## 4H-SiC in P63mc, Mg on Si's site next to Sc on Si's site, 4H polytype, charge +1, spin 2, on the hexagonal site of Si and the quasi-cubic site of Si, about Cs symmetry
r2SCAN on HSE06 geometries results
remark: such values missed their lab check; the ground state is unsure; not corrected for spin contamination; values under 150 MHz may be the supercell's
zero-field splitting D (spin-spin part only): -397 MHz
size of the zero-field splitting E (spin-spin part only): 84 MHz